DFT results

LiGaI4 in P21/c was studied in r²SCAN+rVV10, where its principal EFG component V_zz at the Li site equals 0.036 ×10²¹ V/m², its η_Q(Li) equals 0.47, its size of the Li NMR quadrupolar coupling C_Q equals 0.035 MHz, its highest NQR transition frequency for Li equals 0.018 MHz, its principal EFG component V_zz at the Ga site equals 2.02 ×10²¹ V/m² and its η_Q(Ga) equals 0.98.

Within r²SCAN, the cerium protactinium oxide CePaO4 in #141 is found to have an occupation n_5f per Pa atom of 1.5, a centre of gravity of the occupied Pa 5f states with respect to the Fermi energy of -4.68 eV, an occupation n_2p per O atom of 4.6 and a centre of gravity of the occupied O 2p states with respect to the Fermi energy of -5.14 eV.

the Ca-Ag-In-Sn compound Ca3AgIn3Sn2 in #189 was studied in r²SCAN, where its E_f equals -0.57 eV per atom.

the copper gold antimonide CuAuSb in #129 was studied in r²SCAN, where its occupation n_5p per Sb atom equals 3.6 and its centre of gravity of the occupied Sb 5p states with respect to the Fermi energy equals -3.82 eV.